| Crystal | Symmetry | Case | Theory | Remark | Work function [eV] |
|---|---|---|---|---|---|
| Cu3Au-type Pt3V(3 1 1) slab | - | film 4.7 angstroms in thickness | r2SCAN | doubtful | 5.26 |
| CaS2Y(1 1 0) slab | P4/mmm | film 5.5 angstroms in thickness | PBEsol | doubtful | 2.35 |